Computed values

We ran r2SCAN on HSE06 geometries on an interstitial F atom paired with Hf substituting for In in bixbyite diindium trioxide (charge +1, spin 1/2, on the In site with 6 O at a mean 2.19 Å, about C1 symmetry, nucleus: In with 6 O at 2.09 to 2.23 Å, 2.13 Å from the atom with the most spin) (remark: a lower, rearranged state exists) and found that its indium-115 quadrupole coupling constant eQV_zz/h is 127 MHz and its integrated spin magnetization in the atom's Voronoi volume is -0.005 electrons.